Calculated properties

Bi$_5$F [#119]
functional: r2SCAN+rVV10
magnetization M: 0.00 μB/atom

MgCuAl$_3$Sb$_4$ [#215]
functional: r2SCAN+rVV10
magnetization M: 0.00 μB/atom

cubic perovskite BaNbO$_3$
functional: DFT-HSE06
magnetization M: 0.00 μB/atom

HoNiSi$_3$ [#65]
functional: DFT-r2SCAN
remark: 4f moments left out
magnetization M: 0.00 μB/atom

NaSn2Sb2 [R-3m]
functional: vdW-DF-cx
magnetization M: 0.00 μB/atom

SnTeF6 [Fdd2]
functional: DFT-r2SCAN
magnetization M: 0.00 μB/atom

Cs$_2$SrH$_4$ [#139]
functional: r2SCAN+rVV10
magnetization M: 0.00 μB/atom

Cs$_2$Nb$_3$Sn$_5$Br [#164]
functional: DFT-r2SCAN
remark: the magnetic order is undecided
magnetization M: 0.04 μB/atom

α-Zr$_2$N$_2$S
functional: DFT-HSE06
magnetization M: 0.00 μB/atom

LaNi$_4$Si [#187]
functional: DFT-r2SCAN
magnetization M: 0.00 μB/atom

Li5Pt4 [P-3m1]
functional: DFT-PBEsol
magnetization M: 0.00 μB/atom

Pt$_2$ZrSe$_6$ [#164]
functional: r2SCAN+rVV10
magnetization M: 0.00 μB/atom